Calculated properties

Calculations on intermetallic Rh<sub>2</sub>Ir<sub>2</sub>Cu (P-3m1, trigonal) with r2SCAN yield an E<sub>f</sub> of 0.05 eV atom⁻¹.